Computed values

Crystal, Space group, Method, Result
CsF6HgIr, "P312, trigonal", r²SCAN, electron occupation of the 5p subshell per cesium atom 6.0; occupied Cs 5p band center relative to the valence band maximum -7.31 eV; electron occupation of the 5d subshell per mercury atom 9.9; occupied Hg 5d band center relative to the valence band maximum -5.96 eV; electron occupation of the 5d subshell per iridium atom 6.8; occupied Ir 5d band center relative to the valence band maximum -1.91 eV
C12H14Cl2O4, C2/c, HSE06, calculated energy band gap 2.5 eV